First-principles data

Task: estimate the PBEsol result for Ga₂La₄O in I4/mmm, no. 139.
Answer: electronic density of states near the Fermi level (within about 0.2 eV) 0.899 states/eV per atom, GH 19.77 GPa, polycrystalline Young's modulus (Hill) 53.54 GPa, elastic modulus C11 123.1 GPa, elastic modulus C12 33.83 GPa and elastic modulus C13 42.79 GPa

Task: estimate the BLYP result for NbPd₆Ta in P6̄m2, no. 187.
Answer: electronic density of states near the Fermi level (within about 0.2 eV) 0.521 states/eV per atom

Q: What does WC give for LaO₆Rh₂ in P3̄1m, no. 162?
A: The electronic density of states near the Fermi level (within about 0.2 eV) is 0.508 states/eV per atom, the electron spin polarization in an energy window around EF is -6.61 % and the largest local magnetic moment (spin contribution) is 0.731 μ_B.

Task: estimate the PBEsol result for FeB₂ (iron diboride) in Pmmn, no. 59 (with the lattice vectors of RuB₂).
Answer: electronic density of states near the Fermi level (within about 0.2 eV) 0.357 states/eV per atom

Task: estimate the LDA (VWN) result for PoTeZr in P6₃mc, no. 186.
Answer: electronic density of states near the Fermi level (within about 0.2 eV) 0.375 states/eV per atom

Q: What does WC give for InSSc₂ in R3̄m, no. 166 (uniaxial ε_[11̄00] = +3%, ε⊥ = 0)?
A: The electronic density of states near the Fermi level (within about 0.2 eV) is 0.529 states/eV per atom and the ⟨vF⟩ is 3.762 10⁵ m/s.

Task: estimate the HSE06 result for Au₃Co₃Mn₂ in Pmmm, no. 47 (remark: doubtful: it relaxed to a cell whose proportions differ from the given one's by over 8%).
Answer: electronic density of states near the Fermi level (within about 0.2 eV) 0.284 states/eV per atom, electron spin polarization in an energy window around EF -20.22 % and largest local magnetic moment (spin contribution) 4.323 μ_B

Q: What does MVS give for AlCo₄GeMn₂ in P4/mmm, no. 123 (+3% [001] uniaxial strain)?
A: The electronic density of states near the Fermi level (within about 0.2 eV) is 0.689 states/eV per atom, the electron spin polarization in an energy window around EF is -30.70 % and the largest local magnetic moment (spin contribution) is 3.269 μ_B.

Q: What does mBEEF give for ReS₂Se₂W in P3m1, no. 156?
A: The electronic density of states near the Fermi level (within about 0.2 eV) is 0.630 states/eV per atom.

Q: What does rSCAN give for AuSn in P4/mmm, no. 123?
A: The electronic density of states near the Fermi level (within about 0.2 eV) is 0.421 states/eV per atom and the ⟨vF⟩ is 12.44 10⁵ m/s.

Q: What does PBEsol give for Ba2GaO4 in I4/mmm?
A: The electronic density of states near the Fermi level (within about 0.2 eV) is 1.226 states/eV per atom, the GH is 39.77 GPa, the polycrystalline Young's modulus (Hill) is 105.1 GPa, the elastic modulus C11 is 156.1 GPa, the elastic modulus C12 is 59.46 GPa and the elastic modulus C13 is 73.13 GPa.

Task: estimate the PBEsol result for Cd₃SeTe₂ in I4/mmm, no. 139 (at 3 gigapascals).
Answer: electronic density of states near the Fermi level (within about 0.2 eV) 0.356 states/eV per atom

Q: What does TM give for TaRhCoZn in F-43m (+3.6% biaxial strain in the (110) plane, other dimensions held)?
A: The electronic density of states near the Fermi level (within about 0.2 eV) is 0.416 states/eV per atom, the ⟨vF⟩ is 3.021 10⁵ m/s, the electron spin polarization in an energy window around EF is 91.25 % and the largest local magnetic moment (spin contribution) is 1.051 μ_B.

Task: estimate the LAK result for CoInNi₂Sb in P6̄m2, no. 187 (+1.5% [11̄00] uniaxial strain).
Answer: electronic density of states near the Fermi level (within about 0.2 eV) 0.838 states/eV per atom

Q: What does PBEsol give for GaIr₄La₂Si₃ in P4̄m2, no. 115?
A: The electronic density of states near the Fermi level (within about 0.2 eV) is 0.604 states/eV per atom, the GH is 59.97 GPa, the polycrystalline Young's modulus (Hill) is 161.5 GPa, the elastic modulus C11 is 238.6 GPa, the elastic modulus C12 is 155.2 GPa and the elastic modulus C13 is 131.4 GPa.

Task: estimate the HSE06 result for GeV₈ in I4/mmm, no. 139 (with the lattice vectors of Mn₈Ge).
Answer: electronic density of states near the Fermi level (within about 0.2 eV) 0.745 states/eV per atom